Simulation summary

Compound, Symmetry, Case, Theory, Result
CdPbS2, P3m1, at 1 GPa, HSE06@PBE, calculated smallest direct gap 2.504 eV
C4H7BrINTe2, Cc, at 9 GPa, DFT-LDA, mean electron mass 1.32 electron masses
antimony sesquioxide, P-42_1c, -, MS2, hole mass (harmonic mean over directions) 2.264 m_e
AgClH2O, Pmma, -, DFT (PBEsol), elastic Debye temperature 165.2 K